Simulation summary

* Rh3IrMo8Nb4 (space group Cm), -3% biaxial strain in the (001) plane: DFT (PBEsol) mean atomic volume 15 A^3/atom
* Ni9PtFe2 (space group Cmmm), +1.5% uniaxial strain along [001]: EAM (force field) mean atomic volume 11 A^3/atom